We ran ωB97M-V/SMD//B3LYP-D4 with no outer waters on aqueous [Zr(C4H4O4)(OH)2(H2O)2] (distorted octahedral, singlet, ligand bound by 2 carboxyl O; ligand, in any protonation state: succinate) and found that its smallest Zr–O_carboxyl WBI is 0.51, its highest Zr–O(carboxyl) Wiberg bond order is 0.59, its Wiberg bond order of the Zr–hydroxide bond is 0.94, its lowest Zr–O(H2O) WBI is 0.28 and its max Wiberg BO for Zr–aqua bonds is 0.33.